First-principles data

* M-phase (P21/c) Hf0.5Zr0.5O2 (011) film with 8 layers of metal ions and vacuum on both sides, layer-by-layer Hf/Zr alternation, 3 O per surface exchanged for F (2 F per O) in a 38 Å² cell: r2SCAN+rVV10 (remark: not checked against measurements) interlayer spacing between cation layers 1 and 2 (numbered from the surface, averaged over both faces) 1.606 angstrom, interlayer spacing between cation layers 2 and 3 (numbered from the surface, averaged over both faces) 2.083 angstrom, interlayer spacing between cation layers 3 and 4 (numbered from the surface, averaged over both faces) 1.625 angstrom, interlayer spacing between cation layers 4 and 5 (numbered from the surface, averaged over both faces) 2.075 angstrom
* RuAl(110), Al/Ru-terminated: cyclo[CH2CH2CH2CH2CHCH]* → cyclo[CH2CH2CH2CHCHCH]* + H*: optB88-vdW//rev-vdW-DF2 (remark: the same calculation in rev-vdW-DF2 missed its lab check) intrinsic activation energy of the surface step, from the adsorbed reactant 0.28 eV, transition-state level on the energy profile, with the gas-phase reactant as zero -0.98 eV
* AlF adlayer on Al-terminated D0₂₃ ZrAl3(110), supercell area of 1.47 nm²: optB88-vdW//rev-vdW-DF2 (remark: not checked against measurements; lies above a mixture of thinner and denser layers in rev-vdW-DF2) average adsorption energy per adsorbate at a coverage of 2.0 nm⁻² (negative if bound) -1.72 eV, average adsorption energy per adsorbate at a coverage of 4.1 nm⁻² (negative if bound) -1.72 eV, average adsorption energy per adsorbate at a coverage of 6.1 nm⁻² (negative if bound) -1.77 eV, average adsorption energy per adsorbate at a coverage of 8.2 nm⁻² (negative if bound) -1.82 eV
* initially clean MgO(100) with 5.7 nm⁻² O exchanged for S, reaction O(surface) + H2S(g) → S(surface) + H2O(g), 1.41 nm² supercell: r2SCAN+rVV10 (remark: not checked against measurements; a rebuilt layer, which a real surface needn't reach) avg. reaction energy, zero to current coverage 0.73 eV, interval-averaged reaction energy (coverage from 2.8/nm² to the current coverage) 1.12 eV
* F-terminated Si0.5Ge0.5(100)-(2×1) with one F per dimer atom, etch step F2(g) → F (on a further Si) + F (on the site's own Si), with the surface's Ge-Si and Si-Ge parted (the first reaction of F2 near the Si-Si back bond of (*Ge)(*Si)SiF2; once the site has reacted with 1 F2), at a site with one Si that starts bonded to F at 1.59, F at 1.59, Si at 2.34 and Ge at 2.38 Å, 1.22 nm² cell: r2SCAN+rVV10 (remark: this method missed its lab check on barriers; another bond may react more easily; one random arrangement of the alloy; the saddle may be that of another motion) Ea (from the adsorbed state) 0.04 eV, ΔETS vs. isolated reactants -0.15 eV, Ea,rev 7.06 eV, overall barrier height (largest energy of any state relative to any preceding state) 0.04 eV
* quartz (SiO2) in #154, hafnium–nitrogen complex (HfSi–NO), charge +1, spin 1, about C1 symmetry, nucleus: O with 1 Si at 1.61 Å and 1 Hf at 1.91 Å, 2.78 Å from the atom with the most spin: DFT-HSE06 isotropic ¹⁷O hyperfine constant A_iso -4.81 MHz, ¹⁷O anisotropic HFCC A_aniso (A∥ = A_iso + 2A_aniso) -1.86 MHz, e²qQ/h for ¹⁷O -2.64 MHz, ηQ 0.23, net spin within the atom's Voronoi cell 0.021 electrons, integrated s spin density inside the atomic PAW sphere 0.001 electrons
* hydroxyl-terminated β-Ga2O3(010), 5.8 terminal OH and 5.8 bridging OH per nm², reaction O-GaEt2* + O3 → O-GaEt(OOOEt)* (oxidant's insertion; following O-H* + GaEt3 → O-GaEt2* + C2H6; the grafted Ga is bonded to one O and one OH of the surface), 1.37 nm² supercell: HSE06-D3(BJ)//r2SCAN+rVV10 (remark: not checked against measurements; an electron probably moves on adsorption; its electronic state is in doubt; the surface has already gained unpaired spins) reactant adsorption energy (negative if bound) -1.15 eV
* aqueous oxidation of the Ge-Ge bond of Ge(OGeH3)(GeH3)2-GeH3 (a cluster model of germanium under its native oxide) by HO2⁻, 3 additional explicit water molecules, 1 M etchant, stepwise oxidation: r2SCAN-D4/SMD//B3LYP-D4 (remark: this method missed its lab check; the change with temperature is unreliable; ωB97M-V's barriers for Ge and SiGe are far above those from measured etch rates) log10(k_Eyring/s⁻¹) per bond at 80 °C with 1 mol/L etchant 6.4
* alpha-quartz GeO2 in P3121, B on O's site: DD-RSH-CAM (remark: a further charge may be stable) lower end of the stable charge-state range -1 e
* tetragonal NbP in #109, free-standing (112) nanofilm (thickness 1.09 nm), 10-atomic-layer slab, asymmetric termination, ordered H adsorption on the Nb-terminated top side at a coverage of 3.4 × 10¹⁴ atoms/cm²: PBEsol on rescaled r2SCAN geometries (remark: not checked against measurements) E_ads per H atom (vs. ½ H2, negative = exothermic, ZPE excluded) -0.98 eV
* one additional N atom incorporated in an amorphous W2C matrix, one amorphous cell, energetically most favourable site, W 2.02 Å, W 2.05 Å, W 2.07 Å, W 2.13 Å, W 2.55 Å nearby, zero-point energy excluded: RPBE on rescaled r2SCAN geometries (remark: not checked against measurements; a most stable site has a host atom moved to another place, and a lower one may have been missed; a learned potential made the glass) solution energy per atom at the most stable site relative to N2 gas -0.92 eV
* Ar at the Σ13 (510)[001] symmetric tilt grain boundary in bcc Mo, substituting for Mo 1.2 Å from the boundary plane, one solute atom per 0.76 nm²: DFT-r2SCAN (remark: this method missed its lab check; the solute relaxes over 1 Å off that site) E_seg relative to a substitutional site in bulk Mo (negative if bound) -2.14 eV
* Si dangling bond (backed by two Si and one Ge) with added Cl near the interface of HfO2/SiO2 on Si0.5Ge0.5(001) strained to Si, 0.6 Å into the Si0.5Ge0.5 from interface 1, its upper (001) face against SiO2: DFT-HSE06 (remark: one site in one model) net spin polarization N↑ − N↓ in charge state 0 0.00 Bohr magnetons, distance from the Cl atom to its nearest bonded neighbor, Si, in the 0 charge state 2.069 angstrom, IAO charge of the Cl atom, charge state 0 -0.28 e
* wurtzite AlN with Mg on 16.7% of the cation sites and Ti on 16.7% of the cation sites, (0001) film at +3% biaxial strain, one quasi-random Al32Mg8Ti8N48 cell, uniform polarization reversal through the layered hexagonal structure: DFT-PBEsol (remark: not checked against measurements) ferroelectric switching barrier 44.9 meV per formula unit, energy difference between the reversed and initial states at fixed dopant positions -2.4 meV per formula unit, spontaneous polarization Ps (half the switched charge along c) 102.4 μC/cm2
* M-phase (P21/c) HfO2 (001) film with 6 layers of metal ions and vacuum on both sides, 2×1 cell, bare, doped with 1 N for O and 1 F for O per 53 Å² cell, dopants in the outermost cation layer: LDA on r2SCAN+rVV10 geometries (remark: the same calculation in r2SCAN+rVV10 missed its lab check) segregation energy E_seg relative to the slab center (negative = favorable) -0.928 eV per N
* 2H-WS2 in P63/mmc, Cl on S's site next to Nb on W's site, 2H polytype, at the measured lattice, charge 0, atom: Nb with 5 S at 2.43 to 2.44 Å and 1 Cl at 2.50 Å, part of the defect: r2SCAN ΔSCF (remark: such values missed their lab check, which had only other elements) Nb 3d core-level binding energy shift relative to substitutional Nb on the W site in charge state -1 0.70 eV, initial-state contribution to the Nb 3d core-level shift relative to substitutional Nb on the W site in charge state -1 0.73 eV, final-state contribution to the Nb 3d core-level shift relative to Nb on the W site in charge state -1 -0.03 eV
* O diffusion along the coincidence interface of Ru(0001) with N-terminated TiN(111), matched at 16:13 surface cells, rotated by 13.9°, TiN strained by 0.3% and 0.3%: RPBE (remark: the same calculation in r2SCAN missed its lab check; an idealized interface) relative stability of substitutional O (energy above the lowest-energy O state there) 0.00 eV
* Co substituting for Si at the Σ5 (210)[001] symmetric tilt grain boundary in fluorite NiSi2, substituting for Si 2.4 Å from the boundary plane, one solute atom per 1.30 nm²: DFT-r2SCAN (remark: not checked against measurements) ΔE_seg from a substitutional site in bulk NiSi2 (negative = attractive) -0.21 eV
* B_W in a-Ta40W35Si25, arithmetic mean over sites: RPBE on r2SCAN geometries (remark: not checked against measurements; a learned potential made the glass; only 2 sites gave a value) E_sub with μ_B and μ_W set to the bulk elements 0.38 eV
* reaction Ir(acac)(CO)2* → Ir(CH3C(O)CHC(CH2)O)(CO)2* + H* on Ir(100), acac: acetylacetonate: harmonic transition-state theory on r2SCAN+rVV10//rev-vdW-DF2 (remark: the same calculation in rev-vdW-DF2 missed its lab check on barriers; it probably has a faster way to split) 200 °C forward rate constant, log10(k/s⁻¹) 8.4, 300 °C forward rate constant, log10(k/s⁻¹) 9.1, 400 °C forward rate constant, log10(k/s⁻¹) 9.7, 300 °C reverse rate constant per site at unit coverages, log10(k/s⁻¹) -1.1, log10 of the reactive sticking probability at 300 °C 0.0
* HfO2:(Al,H) in the polar Pca2₁ phase, 3.12% cation-site Al and 1.56% anion-site H, cell relaxed to zero stress, single Hf31AlO63H SQS, all units switched together through Pbcm, oxygen penetrating the cation planes: HSE06 on r2SCAN+rVV10 geometries (remark: not checked against measurements) ferroelectric switching barrier 193.6 meV per formula unit
* amorphous In-Zn oxide (In:Zn = 5:1), In atom (bonded to 5 O; 2.87 Å from the defect) at interstitial H (charge -1; as a hydroxyl; nearest metals In at 2.4 Å, Zn at 2.5 Å, In at 2.7 Å, In at 2.9 Å and In at 2.9 Å): HSE06 on r2SCAN geometries (remark: such values missed their lab check, which had only other elements; a learned potential made the glass; it may ionize in a larger cell; metals trap two of the electrons, and in HSE06 such forms are almost never as stable as charge +1) C_Q (e²qQ/h) of ¹¹⁵In 133 MHz
* reaction cyclo[CH(Si)CHCHCHCH]* → (Cp)* + Si* on Si/Ti-terminated Ti5Si3(0001): RPBE//rev-vdW-DF2 (remark: not checked against measurements; the program warned about an electronic state) reaction energy for separately adsorbed reactants and products -1.15 eV
* Al on Ga's site with added F near the interface of amorphous HfO2 on amorphous InGaZnO4, 2.9 Å into the amorphous InGaZnO4 from interface 1: DFT-r2SCAN (remark: one site in one model; not checked against measurements) fluorine binding energy with respect to interstitial F 5.0 Å into amorphous InGaZnO4 (positive = bound), Fermi level at the valence-band maximum of amorphous InGaZnO4 0.86 eV